Simulation summary

| crystal | symmetry | case | functional | result |
|---|---|---|---|---|
| V$_{2}$CrC$_{3}$ | P6$_{3}$/mmc | - | GGA-PBE | total magnetic moment per atom 0.00 μB per atom |
| hexagonal TlMnPO4 | No. 173 | - | r²SCAN+U | density 5.12 g/cm^3; energy relative to competing phases 16 meV/atom |
| CuFe$_{2}$F$_{8}$ | C2/m | - | r²SCAN+U | largest atom-resolved magnetic moment 4.04 μ_B; saturation magnetic polarisation J$_{s}$ 0.00 T; energy of the lowest non-ferromagnetic order relative to the ferromagnetic state -4 meV per magnetic atom |
| Bi$_{3}$Ni$_{2}$TaO$_{9}$ | P$\bar{3}$m1 | - | r²SCAN+U | E$_{f}$ -1.60 eV per atom |
| NiCrF$_{4}$ | Cmmm | - | r²SCAN+U | total magnetic moment per atom 0.33 μB per atom |
| CaCu5-type YCo$_{5}$ | - | transition: Curie | PBE linear response | linear-response Curie–Weiss temperature Θ$_{CW}$ 1466 K; width of the magnon spectrum calculated by linear response 813 meV |
| KCrTi$_{2}$O$_{6}$ | C2/m | - | r²SCAN+U | volume per atom 12.6 Å3/atom |
| Cs2NiI4 | I4/mmm | - | r²SCAN+rVV10 fit to orders | magnon bandwidth W from a fit to the energies of magnetic configurations 205 meV; Weiss temperature θ from a fit to spin-configuration energies -918 K; magnon velocity from energy mapping 123.1 km/s |